[DFT (PBE)] Ta₂NbAsO₁₀ (space group #38) (remark: doubtful): directional harmonic mean hole mass ⟨1/m_h*⟩⁻¹ = 2.548 m_e
[DFT (PBEsol)] InScO₃ (space group #161), at 5 GPa: unit cell dimension a = 5.373 Å, lattice parameter c = 14.24 Å, D_calc = 5.814 g cm⁻³, mean nearest-neighbour distance = 2.056 Å, shortest Sc–neighbor distance in the first coordination shell = 2.043 Å, maximum distance from Sc to its first-shell neighbors = 2.173 Å
[AM05] tetragonal YOCl: calculated bandgap = 5.06 eV
[PBE+U] AgCrVO₅ (space group #31): E_f = -1.76 eV/atom
[DFT (PBEsol)] zinc-blende MgSe: calculated minimum direct band gap = 2.522 eV [experiment: band gap 4.05 eV (zinc blende, 300 K)]
[DFT (PBE)] Ir₃Cu₃Al₂ (space group #166): E_f = -0.14 eV/atom
[DFT (PBE)] ordered Cs₀.₅K₀.₅Au (space group #123): shear modulus (VRH average) = 6.50 GPa, E_VRH = 16.66 GPa, C11 = 22.00 GPa, C12 = 7.12 GPa, C13 = 9.83 GPa
[DFT (PBEsol)] CrMn₂S₃ (space group #12): magnetic moment = 0.11 μB per atom
[DFT (PBE)] LiAl₃ (space group #139): bulk elastic modulus = 62 GPa
[GW (G0W0@PBE)] MgZn₂Se₃ (space group #156): calculated minimum direct band gap = 2.794 eV
[DFT (PBE)] Sc₅N₄P (space group #166): E_f = -1.74 eV/atom
[DFT-LDA] ordered InGa₀.₅Al₀.₅O₃ (space group #146): CBM effective mass = 0.23 m_e
[PET-OMat-S (machine-learned potential)] ordered Zr₀.₅Ti₀.₅O₂ (space group #13), +1.2% biaxial strain parallel to (001): E(ε) − E(0) = 2.824 meV atom⁻¹, average in-plane stress (tensile positive) = 2.918 GPa
[PBE+D3(BJ)] BiVS₄ (space group #10), +3% biaxial strain parallel to (100): magnetic moment = 0.03 μB per atom
[DFT (PBE)] ordered Nb₀.₈Ta₀.₂N (space group #187), [0001] axis strained uniaxially by +2%: density of states N(E) averaged over approximately E_F ± 0.2 eV = 0.081 states/eV per atom
[r2SCAN meta-GGA] Pb₃Zr₂SnO₉ (space group #8): CBM effective mass = 0.38 m_e